With r²SCAN, we obtain for ZrTi2MoN4 (R3m, rhombohedral) (under biaxial strain of -1.5% in the (0001) plane) an energy relative to the unstrained cell of 6.729 meV/atom and a mean in-plane stress, positive in tension of -6.698 GPa. With PBEsol+DMFT, we obtain for W4Ru2CoCu (Amm2, orthorhombic) a largest lasting moment of a d shell in the paramagnet of 0.281 μB, a largest instantaneous moment of a d shell of 1.518 μB and a mass enhancement of the quasiparticles of 1.182.